Computed values

| Formula | Space group | Method | Energy of mixing from Nb2W2S5Se3 and Nb2W2S5Te3 in the Pm structure [meV/atom] |
|---|---|---|---|
| ordered NbWS2.5TeSe0.5 | Pm, No. 6 | r²SCAN+D3(BJ) | -0.143 |